DFT results

Within r²SCAN, hexagonal BaAu6Sn4 (P-6, No. 174) is found to have an absorption of a small sphere in water (400 to 700 nm) of 18 μm²/μm³ and an absorption of a small sphere in water (700 to 1350 nm) of 3.3 μm²/μm³.
Within r²SCAN, hexagonal YAuZn4 (P-6m2, No. 187) is found to have an absorption of a small sphere in water (400 to 700 nm) of 15 μm²/μm³ and an absorption of a small sphere in water (700 to 1350 nm) of 6.4 μm²/μm³.
rhombohedral Mg2In2Ga15 (R-3m, No. 166) was studied in r²SCAN, where its absorption of a small sphere in water (400 to 700 nm) equals 5.1 μm²/μm³ and its absorption of a small sphere in water (700 to 1350 nm) equals 1.5 μm²/μm³.
Within r²SCAN, trigonal Zr8Al2C3N3 (P-3m1, No. 164) is found to have an absorption of a small sphere in water (400 to 700 nm) of 18 μm²/μm³ and an absorption of a small sphere in water (700 to 1350 nm) of 5.2 μm²/μm³.